compound & space group & system & functional & remark & result \\
\hline
Ba₂LaO₆V & #12 & - & WC & doubtful & CBM effective mass 0.90 m₀ \\
Hf₂O₈TiZr & #121 & +2% uniaxial strain along [110], other dimensions held & r2SCAN & - & calculated Eg 3.72 eV \\
N₂NbTa & #43 & - & PET-OMat-S (machine-learned potential) & - & transverse sound velocity vt of the polycrystalline aggregate 4.404 km s⁻¹; elastic-constant Debye temperature TD 652.3 K \\
AsCa₃Cl₃ & #221 & - & PBEsol & - & formation energy -2.06 eV per atom \\
Cd3SSe2 & P-3m1 & - & PBEsol & - & mass per unit volume 6.780 g/cc; mean nearest-neighbour (NN) spacing 2.770 Å; cell parameter a 3.931 Å; c 9.652 Å; average of the 6 shortest interatomic distances from the Cd site 2.782 Å \\
Pb3Zr2O7 & I4/mmm & at 6 GPa & mBJ & - & calculated Eg 3.09 eV \\
MoNbP₄Ta₂ & #156 & +3% biaxial strain in the (0001) plane & AM05 & - & DOS within ~0.2 eV of EF 0.284 states/eV per atom; E_strained − E_unstrained 24.04 meV per atom; mean in-plane normal stress in the tension-positive convention 8.409 GPa \\
SSeZn₂ & #156 & -4.5% biaxial strain in the (0001) plane, other dimensions held & MS2 & - & calculated smallest direct gap 1.862 eV \\